DFT results

compound, space group, system, theory, remark, VBM depth below vacuum [eV], measured
SSb2Te2, -, two-dimensional structure, PBEsol+D3(BJ), -, 4.9, -
silicon carbide (SiC), C2/m, "(100)-oriented surface, thickness t = 14.9 Å", r2SCAN, -, 4.3, "SiC (cubic, F-43m): ionisation energy 7 eV (photoemission threshold)"
MoSSe, P63mc, "two-dimensional structure, 1L", PBE+D3(BJ), doubtful, 5.2, -
Br4CuGa, P2/m, "two-dimensional structure, 1L", LDA, -, 5.4, -